Simulation summary

formula & space group & system & method & remark & result \\
\hline
MgZrCoIn intermetallic & P4/nmm & - & r2SCAN & - & DOS within ~0.4 eV of E_F 0.305 states/eV per atom \\
Pb3SnS3Te & Amm2 & - & SCAN+rVV10 & doubtful: it includes the strain energy of another functional's geometry & formation energy -0.48 eV atom⁻¹ \\
LuInSn2 intermetallic & P4/nmm & +3% shear strain between [110] and [001] & HSEsol & - & DOS within ~0.2 eV of E_F 0.366 states/eV per atom; E(ε) − E(0) 2.032 meV/atom; τ 0.923 GPa \\
K2AgAuTe2 & C2/m & - & r2SCAN & - & average distance from the Te site to its 2 nearest neighbors 2.623 Å \\